Compound; System; Theory; Remark; Isotropic part of the ¹H hyperfine tensor [MHz]; Smallest-magnitude principal value of the ¹H hyperfine tensor [MHz]; Middle eigenvalue of the ¹H hyperfine matrix (ordered by magnitude) [MHz]; ¹H A-tensor principal value (largest by absolute value) [MHz]
a-InGaZnO4 (low density, 5.24 g/cc); "H atom (neighbours Ga at 1.65 Å (which has 3 O), Zn at 1.94 Å (3 O); nearest O at 2.58 and 2.74 Å) at an O vacancy holding one H (charge 0; as H on metal; the missing O was bonded to 1 In, 1 Ga and 1 Zn; nearest metals Ga at 1.9 Å, Zn at 2.3 Å, In at 2.3 Å, Zn at 2.7 Å and In at 3.2 Å)"; LAK on r2SCAN geometries; "not checked against measurements; a learned potential made the glass; it may ionize in a larger cell; this form is never the stable one in HSE06"; 43.9; 40.8; 42.3; 48.6